## NiPdCu$_4$Zn$_6$ in I4/mmm
optB88-vdW results
remark: doubtful: it includes the strain energy of another functional's geometry
mixing energy relative to NiCu$_2$Zn$_3$ and PdCu$_2$Zn$_3$ in the P4/mmm structure: 11.38 meV atom⁻¹